Q: What does r2SCAN give for Y2Pd3P (space group Fmmm)?
A: The interband part of Im ε(ω) at a photon energy of 3 eV is 9.9 and the interband part of Im ε(ω) at a photon energy of 5 eV is 7.6.

Q: What does r2SCAN give for Mg5AgIn8 (space group I-4)?
A: The interband part of Im ε(ω) at a photon energy of 0.5 eV is 156, the interband part of Im ε(ω) at a photon energy of 0.75 eV is 133, the interband part of Im ε(ω) at a photon energy of 1 eV is 91, the interband part of Im ε(ω) at a photon energy of 1.25 eV is 66, the interband part of Im ε(ω) at a photon energy of 1.5 eV is 50 and the interband part of Im ε(ω) at a photon energy of 2 eV is 23.

Q: What does r2SCAN give for Ag2ZnSn (space group P4/mmm)?
A: The interband part of Im ε(ω) at a photon energy of 3 eV is 9.4 and the interband part of Im ε(ω) at a photon energy of 5 eV is 3.7.

Q: What does r2SCAN give for La7Ga3N2 (space group Cmmm)?
A: The interband part of Im ε(ω) at a photon energy of 3 eV is 8.6 and the interband part of Im ε(ω) at a photon energy of 5 eV is 7.5.

Task: estimate the r2SCAN result for AgAu6Sn (space group P-6m2).
Answer: interband part of Im ε(ω) at a photon energy of 0.5 eV 79, interband part of Im ε(ω) at a photon energy of 0.75 eV 73, interband part of Im ε(ω) at a photon energy of 1 eV 54, interband part of Im ε(ω) at a photon energy of 1.25 eV 35, interband part of Im ε(ω) at a photon energy of 1.5 eV 19 and interband part of Im ε(ω) at a photon energy of 2 eV 13

Task: estimate the r2SCAN result for Mg8Ir2Au (space group C2/m).
Answer: interband part of Im ε(ω) at a photon energy of 3 eV 12 and interband part of Im ε(ω) at a photon energy of 5 eV 4.1

Task: estimate the r2SCAN result for SrPd5Sn2 (space group Immm).
Answer: interband part of Im ε(ω) at a photon energy of 3 eV 7.5 and interband part of Im ε(ω) at a photon energy of 5 eV 4.7

Task: estimate the r2SCAN result for TiNi9Ga2 (space group P4/mmm).
Answer: interband part of Im ε(ω) at a photon energy of 0.5 eV 43, interband part of Im ε(ω) at a photon energy of 0.75 eV 52, interband part of Im ε(ω) at a photon energy of 1 eV 56, interband part of Im ε(ω) at a photon energy of 1.25 eV 62, interband part of Im ε(ω) at a photon energy of 1.5 eV 58 and interband part of Im ε(ω) at a photon energy of 2 eV 27

Task: estimate the r2SCAN+rVV10 result for Sn3SbTe2 (space group Immm).
Answer: interband part of Im ε(ω) at a photon energy of 3 eV 11 and interband part of Im ε(ω) at a photon energy of 5 eV 2.5

Q: What does r2SCAN give for YMg9Pd3 (space group C2/m)?
A: The interband part of Im ε(ω) at a photon energy of 3 eV is 8.5 and the interband part of Im ε(ω) at a photon energy of 5 eV is 3.3.

Task: estimate the r2SCAN result for MgZr2Ti (space group P4/mmm).
Answer: interband part of Im ε(ω) at a photon energy of 3 eV 13 and interband part of Im ε(ω) at a photon energy of 5 eV 6.4

Q: What does r2SCAN give for La4Ge2C (space group Cmce)?
A: The interband part of Im ε(ω) at a photon energy of 3 eV is 13 and the interband part of Im ε(ω) at a photon energy of 5 eV is 8.0.

Task: estimate the r2SCAN result for Sc3HfAu4 (space group R-3m).
Answer: interband part of Im ε(ω) at a photon energy of 3 eV 7.2 and interband part of Im ε(ω) at a photon energy of 5 eV 7.5

Task: estimate the r2SCAN result for Sr2LaAg3 (space group Cmmm).
Answer: interband part of Im ε(ω) at a photon energy of 0.5 eV 59, interband part of Im ε(ω) at a photon energy of 0.75 eV 36, interband part of Im ε(ω) at a photon energy of 1 eV 17, interband part of Im ε(ω) at a photon energy of 1.25 eV 9.7, interband part of Im ε(ω) at a photon energy of 1.5 eV 7.7 and interband part of Im ε(ω) at a photon energy of 2 eV 8.2

Task: estimate the r2SCAN result for ScZr5N4 (space group C2/m).
Answer: interband part of Im ε(ω) at a photon energy of 0.5 eV 38, interband part of Im ε(ω) at a photon energy of 0.75 eV 30, interband part of Im ε(ω) at a photon energy of 1 eV 27, interband part of Im ε(ω) at a photon energy of 1.25 eV 22, interband part of Im ε(ω) at a photon energy of 1.5 eV 21 and interband part of Im ε(ω) at a photon energy of 2 eV 16

Q: What does r2SCAN give for Mg4Au3Ga (space group P4/mmm)?
A: The interband part of Im ε(ω) at a photon energy of 0.5 eV is 67, the interband part of Im ε(ω) at a photon energy of 0.75 eV is 39, the interband part of Im ε(ω) at a photon energy of 1 eV is 46, the interband part of Im ε(ω) at a photon energy of 1.25 eV is 34, the interband part of Im ε(ω) at a photon energy of 1.5 eV is 25 and the interband part of Im ε(ω) at a photon energy of 2 eV is 9.4.

Task: estimate the r2SCAN result for La2AgZn (space group Fm-3m).
Answer: interband part of Im ε(ω) at a photon energy of 0.5 eV 41, interband part of Im ε(ω) at a photon energy of 0.75 eV 30, interband part of Im ε(ω) at a photon energy of 1 eV 24, interband part of Im ε(ω) at a photon energy of 1.25 eV 27, interband part of Im ε(ω) at a photon energy of 1.5 eV 21 and interband part of Im ε(ω) at a photon energy of 2 eV 16

Q: What does r2SCAN give for HfNb3B4 (space group Pmm2)?
A: The interband part of Im ε(ω) at a photon energy of 3 eV is 15 and the interband part of Im ε(ω) at a photon energy of 5 eV is 14.

Task: estimate the r2SCAN result for PtAsS (space group Pca21).
Answer: interband part of Im ε(ω) at a photon energy of 3 eV 13 and interband part of Im ε(ω) at a photon energy of 5 eV 10

Q: What does r2SCAN give for La8PdAg2 (space group C2/m)?
A: The interband part of Im ε(ω) at a photon energy of 3 eV is 8.7 and the interband part of Im ε(ω) at a photon energy of 5 eV is 4.3.

Q: What does r2SCAN give for Cu5Zn2Al2 (space group C2/m)?
A: The interband part of Im ε(ω) at a photon energy of 3 eV is 12 and the interband part of Im ε(ω) at a photon energy of 5 eV is 6.7.

Q: What does r2SCAN give for YSc3Pd8Sn4 (space group R-3m)?
A: The interband part of Im ε(ω) at a photon energy of 3 eV is 9.8 and the interband part of Im ε(ω) at a photon energy of 5 eV is 12.

Q: What does r2SCAN give for SrIrZnSn2 (space group P4/nmm)?
A: The interband part of Im ε(ω) at a photon energy of 3 eV is 11 and the interband part of Im ε(ω) at a photon energy of 5 eV is 6.1.

Q: What does r2SCAN give for Ca3YAu4 (space group Im-3m)?
A: The interband part of Im ε(ω) at a photon energy of 0.5 eV is 31, the interband part of Im ε(ω) at a photon energy of 0.75 eV is 8.8, the interband part of Im ε(ω) at a photon energy of 1 eV is 4.4, the interband part of Im ε(ω) at a photon energy of 1.25 eV is 3.6, the interband part of Im ε(ω) at a photon energy of 1.5 eV is 3.0 and the interband part of Im ε(ω) at a photon energy of 2 eV is 4.3.